Calculated properties

formula	space group	functional	bulk modulus [GPa]
Mo2VC2	Pbcn, no. 60	r2SCAN	279